Calculated properties

Q: What does r²SCAN+rVV10 give for β-Si3N4(0001) with 6.0 OH and 6.0 NH per nm², after replacing 6.0 OH per nm² by F (1.50 nm² cell) (remark: from a provisional projection; the starting surface has a lower form)?
A: The mean ICOHP of the intact back bonds to N before the modification (surface Si bonded to 1 F of the added atoms) is -8.18 eV and the mean ICOHP of the intact back bonds to N after the modification (surface Si bonded to 1 F of the added atoms) is -8.37 eV.